- Al$_{6}$Ru$_{5}$Pt [Cmmm, #65]: MACE-MPA-0 (machine-learned potential) incompressibility 213 GPa
- Ga$_{2}$Si$_{4}$O$_{11}$ [P$\bar{1}$, #2]: MACE-MPA-0+D3(BJ) (machine-learned potential) incompressibility 69 GPa
- TlMgO$_{6}$Br [P312, #149], constrained to the MgTlO$_{6}$I lattice: r²SCAN incompressibility 98 GPa
- Ni$_{5}$GeAs [P4/mmm, #123]: GGA-PBEsol incompressibility 198 GPa
- Sr$_{4}$Se$_{3}$ [R$\bar{3}$m, #166]: HSE incompressibility 33 GPa
- Ni$_{3}$Pt$_{2}$V$_{3}$Mn$_{2}$ [P4/mmm, #123]: r²SCAN (remark: doubtful) incompressibility 178 GPa
- Cu$_{2}$NiPd$_{3}$ [P4/mmm, #123]: GGA-PBEsol incompressibility 191 GPa
- Ir$_{7}$Ni [I4/mmm, #139]: MACE-MPA-0 (machine-learned potential) incompressibility 389 GPa
- InTi$_{4}$SiC$_{2}$ [P$\bar{6}$m2, #187]: HSE12s incompressibility 166 GPa
- Ga$_{2}$Sr$_{3}$O$_{6}$ [R$\bar{3}$c, #167]: GGA-PBEsol incompressibility 73 GPa
- ordered Pb$_{2}$MgSe$_{2.5}$Te$_{0.5}$ [P$\bar{3}$m1, #164]: PET-OMat-S (machine-learned potential) incompressibility 47 GPa
- CuRuP [F$\bar{4}$3m, #216]: PET-OMat-S (machine-learned potential) incompressibility 191 GPa
- Fe$_{2}$TiSr$_{3}$O$_{9}$ [P4/mmm, #123]: PET-OMat-S (machine-learned potential) incompressibility 137 GPa
- MnNi$_{3}$Fe$_{4}$ [Pmmm, #47]: HSE (remark: doubtful: it relaxed to a cell whose proportions differ from the given one's by over 8%) incompressibility 144 GPa
- Zn$_{3}$Cr$_{4}$Hf [P4/mmm, #123]: r²SCAN (remark: not the ground state) incompressibility 99 GPa
- TiTa2Nb4 [C2/m]: PET-OMAD-S (machine-learned potential) incompressibility 147 GPa
- ordered Sn$_{0.5}$Ge$_{0.5}$O$_{2}$ [I$\bar{4}$, #82]: HSE incompressibility 21 GPa
- Zn3SSeTe [Imm2]: MACE-MPA-0 (machine-learned potential) incompressibility 52 GPa
- NiSrH$_{6}$ [R$\bar{3}$m, #166]: MACE-MPA-0+D3(BJ) (machine-learned potential) incompressibility 46 GPa
- ordered BaZr$_{0.5}$Ti$_{0.5}$N$_{2}$ [P4mm, #99]: PET-MAD-S 1.6 (machine-learned potential) incompressibility 104 GPa
- Ga$_{6}$TeSe$_{2}$S$_{3}$ [P3m1, #156]: PET-OMat-S+D3(BJ) (machine-learned potential) incompressibility 31 GPa
- MgCuP [P4/nmm]: PET-OMat-S (machine-learned potential) incompressibility 93 GPa
- Nb6WSi [Pm-3]: GGA-PBEsol incompressibility 204 GPa
- Zr4Cu3Ni5Sn4 [P-43m]: GGA-PBEsol incompressibility 154 GPa